Simulation summary

* bare amorphous Al2O3 substrate, reaction Mo(PhEt)2 → Mo(PhEt)* + PhEt (Mo(PhEt)2 = bis(ethylbenzene)molybdenum), cell footprint 1.11 nm², gas pressure set to 10 Pa: transition-state theory on r²SCAN+rVV10 (remark: this method missed its lab check on sticking probabilities; a lower path may exist; crowded by its periodic images; from a constrained structure, not a true saddle; includes a rearrangement of the surface; one patch of a glass that a learned potential made; with estimated vibrations) log10(r_net / s⁻¹) per site at 150 °C, competing reactions neglected -5.2, log10(r_net / s⁻¹) per site at 250 °C, competing reactions neglected -2.3, log10(r_net / s⁻¹) per site at 350 °C, competing reactions neglected -2.2, log10(r_net / s⁻¹) per site at 450 °C, competing reactions neglected -2.5
* clean Mo(110), reaction Mo(CO)6 → Mo(CO)5* + CO* at a full inhibitor layer of hexafluoroacetylacetone (enol) (bound by Hhfac → C5HO2F6* + ½ H2; 2.6 per nm²), less one molecule per cell,, cell footprint 1.54 nm², gas pressure set to 10 Pa: transition-state theory on rev-vdW-DF2//r²SCAN+rVV10 (remark: not checked against measurements; from a constrained structure, not a true saddle; the top may be a constrained point on the way into the layer; with estimated vibrations) log10(r_net / s⁻¹) per site at 150 °C, competing reactions neglected 0.6, log10(r_net / s⁻¹) per site at 250 °C, competing reactions neglected -0.1, log10(r_net / s⁻¹) per site at 350 °C, competing reactions neglected -0.6
* pristine TiN(100), reaction Mo(MeCp)(CO)2(NO) → Mo(MeCp)(CO)2(NO)* (between the inhibitors; Mo(MeCp)(CO)2(NO) = dicarbonyl(methylcyclopentadienyl)(nitrosyl)molybdenum) at a full inhibitor layer of bis(dimethylamino)dimethylsilane (bound by SiMe2(NMe2)2 → SiC4H12N* + C2H6N*; 1.1 per nm²), cell footprint 1.78 nm², gas pressure set to 10 Pa: transition-state theory on r²SCAN+rVV10 (remark: not checked against measurements; from a constrained structure, not a true saddle; its electronic state is in doubt; the top may be a constrained point on the way into the layer; the top may be too high; with estimated vibrations) log10(r_net / s⁻¹) per site at 250 °C, competing reactions neglected 1.4, log10(r_net / s⁻¹) per site at 350 °C, competing reactions neglected 0.7
* clean W(110), reaction Zr(NMe2)4 → C8H23N4Zr* + H* (by C-H scission; Zr(NMe2)4 = tetrakis(dimethylamido)zirconium) at a full inhibitor layer of aniline (bound by aniline → C6H6N* + ½ H2; 2.7 per nm²), cell footprint 1.48 nm², gas pressure set to 10 Pa: transition-state theory on rev-vdW-DF2//r²SCAN+rVV10 (remark: not checked against measurements; a product has no bond to the surface, and might desorb; an unconfirmed saddle; assumes that the H is carried off; with estimated vibrations) log10(r_net / s⁻¹) per site at 150 °C, competing reactions neglected -9.7, log10(r_net / s⁻¹) per site at 250 °C, competing reactions neglected -9.2, log10(r_net / s⁻¹) per site at 350 °C, competing reactions neglected -8.8
* Ru(0001), with a quarter layer of O in hcp hollows (2×2), reaction Ru(EtCp)2 → C14H17Ru* + H* (by C-H scission, on the surface's metal atoms; Ru(EtCp)2 = bis(ethylcyclopentadienyl)ruthenium) at a full inhibitor layer of (dimethylamino)trimethylsilane (bound by SiMe3(NMe2) → SiC3H9* + C2H6N*; 1.1 per nm²), less one molecule per cell,, 1.76 nm² cell, gas at 10 Pa: transition-state theory on rev-vdW-DF2//r²SCAN+rVV10 (remark: not checked against measurements; assumes that the H is carried off; with estimated vibrations) log10(r_net / s⁻¹) per site at 150 °C, competing reactions neglected 4.2, log10(r_net / s⁻¹) per site at 250 °C, competing reactions neglected 4.1, log10(r_net / s⁻¹) per site at 350 °C, competing reactions neglected 4.1
* amorphous HfO2 with 6.7 OH per nm², reaction O-H* + HfCpCl3 → O-Hf(C5H5)Cl2* + HCl (HfCpCl3 = trichloro(cyclopentadienyl)hafnium) at a full inhibitor layer of aniline (bound by aniline + OH* → C6H6N* + H2O; 4.2 per nm²), less one molecule per cell,, 1.19 nm² cell, gas at 10 Pa: transition-state theory on ωB97M-V//r²SCAN+rVV10 (remark: not checked against measurements; from a constrained structure, not a true saddle; one patch of a glass that a learned potential made; other bonds change too; the true top may be higher; with estimated vibrations) log10(r_net / s⁻¹) per site at 150 °C, competing reactions neglected -4.5, log10(r_net / s⁻¹) per site at 250 °C, competing reactions neglected -4.2, log10(r_net / s⁻¹) per site at 350 °C, competing reactions neglected -4.0
* Si-OH/Ge-H-terminated Si0.5Ge0.5(100), every dimer having OH on its Si and H on its Ge, on alternate sides of the row, reaction MoO2Cl2 → MoO2Cl* + Cl* (opening one of the surface's Si-Ge bonds), cell footprint 1.22 nm², gas pressure set to 10 Pa: transition-state theory on rev-vdW-DF2//r²SCAN+rVV10 (remark: this method missed its lab check on sticking probabilities; a lower, reacted state exists; a structure isn't fully relaxed; its electronic state is in doubt; one random arrangement of the alloy; other bonds change too; the product can fall back, so it assumes a further step that takes 1 s; with estimated vibrations) log10(r_net / s⁻¹) per site at 150 °C, competing reactions neglected -5.1, log10(r_net / s⁻¹) per site at 250 °C, competing reactions neglected -6.9, log10(r_net / s⁻¹) per site at 350 °C, competing reactions neglected -8.0, log10(r_net / s⁻¹) per site at 450 °C, competing reactions neglected -8.8
* a-Si3N4 with 4.3 NH2/nm² and 4.3 NH/nm², reaction N-H* + Ru(EtCp)(dmpd) → N-Ru(dmpd)* + EtCpH (Ru(EtCp)(dmpd) = (2,4-dimethylpentadienyl)(ethylcyclopentadienyl)ruthenium) at a full inhibitor layer of acetic acid (bound by AcOH + NH2* → C2H3O2* + NH3; 4.3 per nm²), cell footprint 1.16 nm², gas pressure set to 10 Pa: transition-state theory on HSE06-D3(BJ)//r²SCAN+rVV10 (remark: not checked against measurements; a spectator ligand has slipped on or left its metal; its edge-sharing tetrahedra may be unusually reactive; one patch of a glass that a learned potential made; the slab has a lower form; with estimated vibrations) log10(r_net / s⁻¹) per site at 150 °C, competing reactions neglected -36.2, log10(r_net / s⁻¹) per site at 250 °C, competing reactions neglected -29.6, log10(r_net / s⁻¹) per site at 350 °C, competing reactions neglected -25.2
* amorphous WO3 with 4.1 OH per nm² (a model of tungsten's native oxide), reaction [C4H9O3P]H* + MoO2Cl2 → [C4H9O3P]MoO2Cl* + HCl at a full inhibitor layer of butylphosphonic acid (bound by BuPO3H2 + OH* → PC4H10O3* + H2O; 1.4 per nm²), 1.46 nm² cell, gas at 10 Pa: transition-state theory on ωB97M-V//r²SCAN+rVV10 (remark: not checked against measurements; one patch of a glass that a learned potential made; with estimated vibrations) log10(r_net / s⁻¹) per site at 250 °C, competing reactions neglected -0.1, log10(r_net / s⁻¹) per site at 400 °C, competing reactions neglected -0.3, log10(r_net / s⁻¹) per site at 550 °C, competing reactions neglected -0.4
* distorted cubic TaN(100), bare, reaction MoO2Cl2 → MoO2Cl* + Cl* at a full inhibitor layer of pyridine (bound by pyridine → C5H4N* + ½ H2; 5.2 per nm²), cell footprint 1.54 nm², gas pressure set to 10 Pa: transition-state theory on optB88-vdW//r²SCAN+rVV10 (remark: not checked against measurements; the adsorbed precursor is ionized, so this holds only at about one per cell; the ideal slab's distortion is peculiar to this cell; the product can fall back, so it assumes a further step that takes 1 s; the reference layer relaxed to a lower form; with estimated vibrations) log10(r_net / s⁻¹) per site at 250 °C, competing reactions neglected -19.8, log10(r_net / s⁻¹) per site at 400 °C, competing reactions neglected -18.4, log10(r_net / s⁻¹) per site at 550 °C, competing reactions neglected -17.8
* methylated amorphous SiO2 (a model of SiOCH), with 2.8 Si-CH3 and 1.4 OH per nm², carrying the product of O-H* + Mo(C6H6)2 → O-Mo(C6H6)(C6H6·H)*, reaction Mo(C6H6)(C6H6·H)* + H2 → MoH(C6H6)* + C6H6·H2, cell footprint 1.45 nm², gas pressure set to 10 Pa: transition-state theory on r²SCAN+rVV10 (remark: not checked against measurements; a lower path may exist; one patch of a glass that a learned potential made; the slab may have a lower form; with estimated vibrations) log10(r_net / s⁻¹) per site at 150 °C, competing reactions neglected -7.5, log10(r_net / s⁻¹) per site at 250 °C, competing reactions neglected -5.6, log10(r_net / s⁻¹) per site at 350 °C, competing reactions neglected -4.3, log10(r_net / s⁻¹) per site at 450 °C, competing reactions neglected -3.3
* clean Cu(111), reaction [CHO2]* + Ru(tmm)(CO)3 → [CHO2]Ru(tmm)(CO)2* + CO (Ru(tmm)(CO)3 = tricarbonyl(trimethylenemethane)ruthenium) at a full inhibitor layer of HCOOH (bound by HCOOH → CHO2* + ½ H2; 6.7 per nm²), less one molecule per cell,, cell footprint 1.48 nm², gas pressure set to 10 Pa: transition-state theory on rev-vdW-DF2//r²SCAN+rVV10 (remark: not checked against measurements; with estimated vibrations) log10(r_net / s⁻¹) per site at 150 °C, competing reactions neglected -13.7, log10(r_net / s⁻¹) per site at 250 °C, competing reactions neglected -11.3, log10(r_net / s⁻¹) per site at 350 °C, competing reactions neglected -9.6